Computed values

## NaHgAuS2 [Pccm]
r2SCAN+rVV10 shifted to the HSE06 gap results
static index of refraction (electronic only): 2.48
high-frequency dielectric constant: 6.17
refractive index at 589 nm: 2.69
Δn (long-wavelength limit): 0.207
double refraction for 589 nm light: 0.273
Abbe number (ν_d): 8.2

## Cs2NbBr6 [Fm-3m]
r2SCAN+rVV10 results
cesium electric field gradient (V_zz): -1.11 ×10²¹ V/m²
cesium electric field gradient (EFG) asymmetry parameter: 0.00
magnitude of e²qQ/h at the Cs site: 0.092 MHz
highest ν_NQR(Cs): 0.020 MHz
niobium electric field gradient (V_zz): -13.9 ×10²¹ V/m²
niobium electric field gradient (EFG) asymmetry parameter: 0.00

## ScFeAl5 [P4/mmm]
DFT (r2SCAN) results
remark: metallic, and in good metals electrons carry most of the heat
bulk modulus divided by modulus of rigidity: 1.31
longitudinal wave velocity: 7.57 km/s
shear wave velocity: 4.65 km/s
average speed of sound: 5.13 km/s
T_D: 603 K
theoretical minimum κ_L: 1.5 W/mK

## Ba2SiSe2S2 [P21/m]
r2SCAN+rVV10 results
calculated band gap: 2.9 eV

## Mg4RhCu [P4/mmm]
DFT (r2SCAN) results
mean net atomic charge of Mg from Bader analysis: 1.42 e
mean net atomic charge of Rh from Bader analysis: -3.10 e
mean net atomic charge of Cu from Bader analysis: -2.60 e

## Ag4GeP10 [R3m]
DFT (r2SCAN) results
stiffness coefficient c11: 126 GPa
stiffness coefficient c12: 51.7 GPa
stiffness coefficient c13: 33.0 GPa
stiffness coefficient c33: 132 GPa
stiffness coefficient c44: 30.6 GPa
stiffness coefficient c14: 12.3 GPa

## ordered Ga0.8Al0.2Sb [R3m]
DFT (r2SCAN) results
r2SCAN-calculated gap in the absence of spin-orbit effects: 0.62 eV
observed: Ga0.8Al0.2Sb (alloy, F-43m): band gap 0.94 eV (300 K, cast ingot, p-type 8.6e17 to 2.8e18 cm-3, optical)

## CaLa2Cr2Ti2O12 [C2]
r2SCAN+U results
calcium electric field gradient (V_zz): 1.01 ×10²¹ V/m²
calcium electric field gradient (EFG) asymmetry parameter: 0.61
magnitude of e²qQ/h at the Ca site: 1.00 MHz
highest ν_NQR(Ca): 0.206 MHz
chromium electric field gradient (V_zz): -7.31 ×10²¹ V/m²
chromium electric field gradient (EFG) asymmetry parameter: 0.14

## La2Ag12Al5 [R-3m]
DFT (r2SCAN) results
plasma energy ħω_p: 3.81 eV
r.m.s. Fermi speed: 5.04 ×10⁵ m/s
ρ_0 × λ: 18.9 ×10⁻¹⁶ Ω m²
min. plasma freq.: 3.50 eV
ω_p,max: 3.95 eV
ρ_0λ along the best axis: 17.6 ×10⁻¹⁶ Ω m²

## SrErCuS3 [Cmcm]
DFT (r2SCAN) results
strontium electric field gradient (V_zz): 2.28 ×10²¹ V/m²
strontium electric field gradient (EFG) asymmetry parameter: 0.65
magnitude of e²qQ/h at the Sr site: 16.8 MHz
highest ν_NQR(Sr): 2.71 MHz
copper electric field gradient (V_zz): 1.24 ×10²¹ V/m²
copper electric field gradient (EFG) asymmetry parameter: 0.90

## Y2H4S [R-3m]
DFT (r2SCAN) results
G: 65.4 GPa
modulus of elasticity in tension: 158 GPa
transverse contraction ratio: 0.21
crystal density: 4.26 g/cm^3
inverse volume compressibility: 91.0 GPa
universal elastic anisotropy (A_U): 0.33

## YZr2Pt9 [P4/mmm]
DFT (r2SCAN) results
mean net atomic charge of Y from Bader analysis: 1.80 e
mean net atomic charge of Zr from Bader analysis: 1.96 e
mean net atomic charge of Pt from Bader analysis: -0.64 e

## CsAuTe3 [C2/c]
r2SCAN+rVV10 shifted to the HSE06 gap results
calculated excess of the optical onset over the energy gap: 0.23 eV
direct absorption edge (α = 10 μm⁻¹): 1.53 eV
absorption coefficient at 589 nm from direct transitions: 34 per μm
ideal solar cell efficiency for a 0.5 μm thick absorber with direct absorption only: 26.2 %

## Y2Pd2Pb [P4/mbm]
DFT (r2SCAN) results
K_0: 90 GPa

## Cs2ZnS2 [Ibam]
hybrid DFT (HSE06) results
calculated band gap: 3.8 eV

## MoCrNiIr [Pmmm]
DFT (r2SCAN) results
average volume per atom: 13 Å3/atom

## CaBi2Cu2O4Te2 [I4/mmm]
hybrid DFT (HSE06) results
calculated band gap: 0.0 eV

## Ca3Th2ZrN6 [C2/m]
r2SCAN + spin-orbit coupling results
spin-splitting energy ΔE (VB): 0.00 meV
linear spin-splitting coefficient for holes: 0.00 eV Å
spin splitting of the conduction band: 0.00 meV
conduction-band spin-splitting coefficient α: 0.00 eV Å

## Sr3(AsO4)2 [P21/c]
DFT (r2SCAN) results
mean Sr Bader volume: 18.5 Å³
mean As Bader volume: 7.9 Å³
mean O Bader volume: 18.4 Å³

## CuAlTiS4 [Imma]
DFT (r2SCAN) results
ε″ (interband, 3 eV): 4.3
ε″ (interband, 5 eV): 5.2

## Mg8AgIn2 [P4/mmm]
DFT (r2SCAN) results
mean net atomic charge of Mg from Bader analysis: 1.12 e
mean net atomic charge of Ag from Bader analysis: -2.89 e
mean net atomic charge of In from Bader analysis: -3.05 e

## Ti3VRu4 [Pmmm]
DFT (r2SCAN) results
mean Ti Bader volume: 9.0 Å³
mean V Bader volume: 9.8 Å³
mean Ru Bader volume: 19.1 Å³

## La6As5 [C2/m]
r2SCAN+rVV10 results
plasma energy ħω_p: 2.48 eV
r.m.s. Fermi speed: 4.04 ×10⁵ m/s
ρ_0 × λ: 34.3 ×10⁻¹⁶ Ω m²
min. plasma freq.: 2.31 eV
ω_p,max: 2.59 eV
ρ_0λ along the best axis: 31.9 ×10⁻¹⁶ Ω m²

## Sr2PtZn2 [C2/m]
DFT (r2SCAN) results
unscreened plasma energy of the conduction electrons: 3.29 eV
smallest eigenvalue of the unscreened plasma frequency tensor: 2.77 eV
lowest volume plasmon energy E_p: 10.96 eV
−ε_1/ε_2 at 633 nm: 0.30
α_s (opaque sample): 40 %
light transmittance τ_v of a 10 nm layer: 37 %